According to transition-state theory on HSE06-D3(BJ)//r²SCAN+rVV10, the reaction O-Hf(C5H5)(NMe2)2* + H2S → O-Hf(C5H5)(NMe2)(SH)* + HNMe2 (co-reactant's ligand exchange; following O-H* + HfCp(NMe2)3 → O-Hf(C5H5)(NMe2)2* + HNMe2; the grafted Hf is bonded to one O of the surface) on SiO2(101) surface (α-cristobalite) bearing 4.9 OH/nm² as single silanols (1.63 nm² cell) (remark: r2SCAN+rVV10 missed its lab check on barriers; a lower path may exist) has a log10 of the gas-surface reaction rate in s⁻¹ per free site at a reactant gas pressure of 1 Torr and 100 °C of -0.3, a log10 of the gas-surface reaction rate in s⁻¹ per free site at a reactant gas pressure of 1 Torr and 200 °C of 0.4, a log10 of the gas-surface reaction rate in s⁻¹ per free site at a reactant gas pressure of 1 Torr and 300 °C of 0.8, a log10 of the gas-surface reaction rate in s⁻¹ per free site at a reactant gas pressure of 1 Torr and 400 °C of 1.2, a common logarithm of the rate constant in s⁻¹ for the adsorbed reactant to cross the barrier at 100 °C of 4.1 and a common logarithm of the rate constant in s⁻¹ for the adsorbed reactant to cross the barrier at 200 °C of 5.9.